Calculated properties

- Ag8Ga intermetallic (I4/mmm): GFN1-xTB (tight binding) Hill shear modulus 16.64 GPa, E_Hill 47.23 GPa, elastic stiffness coefficient c11 117.8 GPa, elastic stiffness coefficient c12 80.56 GPa, elastic stiffness coefficient c13 92.98 GPa, elastic stiffness coefficient c33 112.5 GPa
- C14H20MnN2S10 (P-1): rVV10 Hill shear modulus 5.29 GPa, E_Hill 13.91 GPa, maximum site-projected spin moment 4.361 μB, VRH Poisson's ratio 0.315